ordered Sc<sub>0.2</sub>In<sub>0.4</sub>Ga<sub>0.4</sub>N [Cm]; DFT-HSE06; computed E<sub>gap</sub> 2.18 eV
Sc3Co2Al4 [P-6], neutral Co-on-Al antisite (11-fold site), 27-atom cell, from the pure elements; MACE-MPA-0 (machine-learned potential); defect formation enthalpy ΔH<sub>f</sub> 0.53 eV
Rb<sub>2</sub>LiAlH<sub>6</sub> [Fm-3m], Ba substitutional on Rb (Ba<sub>Rb</sub>), substitution level 1/8; SCAN; computed widest DOS gap near the Fermi level E<sub>F</sub> 2.688 eV; computed highest occupied to lowest unoccupied eigenvalue gap 0.000 eV
YPt<sub>2</sub>Pd<sub>3</sub> [R-3m], (0001) surface plane, 21.1-Å-thick slab; vdW-DF3-opt1 (remark: doubtful: it includes the strain energy of another functional's geometry); surface energy γ 1.73 J m⁻²
BaSrIrBiO<sub>6</sub> [P1]; DFT-PBEsol; average volume per atom 14.6 Å³/atom
Si11C [P-4m2]; DFT-r2SCAN; density of states N(E) averaged over approximately E<sub>F</sub> ± 0.4 eV 0.044 states/eV per atom
SrPbCuO3 [C2/c]; DFT-HSE06 (remark: doubtful: it includes the strain energy of another functional's geometry); heat of formation -1.37 eV/atom
TlBr<sub>2</sub>I [P6<sub>3</sub>/mmc], S substitutional on I (S<sub>I</sub>), substitution level 1/8; DFT-HSE06 (remark: doubtful: the run may have ended in a false, metastable or unconverged electronic or spin state); computed widest DOS gap near the Fermi level E<sub>F</sub> 1.396 eV; computed highest occupied to lowest unoccupied eigenvalue gap 0.681 eV
HfCo<sub>2</sub>Ga [P4/mmm], Au substitutional on Co (Au<sub>Co</sub>), substitution level 1/16; DFT-HSE06 (remark: doubtful: the average over energy may be far from the value at the Fermi level itself, and can even change the other way); density of states N(E) averaged over approximately E<sub>F</sub> ± 0.4 eV 0.346 states/eV per atom
Cs<sub>2</sub>SrMgBi<sub>2</sub> [P-4m2]; MS1; computed E<sub>gap</sub> 0.82 eV
Y<sub>2</sub>CoNiB<sub>2</sub>N<sub>2</sub> [P-4m2]; PBEsol+DMFT; largest local d moment surviving at long times in the paramagnet 0.123 μ_B; largest instantaneous d-shell magnetic moment 1.425 μ_B
Ti<sub>3</sub>VPd<sub>8</sub> [C2/m]; SevenNet-0 (machine-learned potential); incompressibility 166 GPa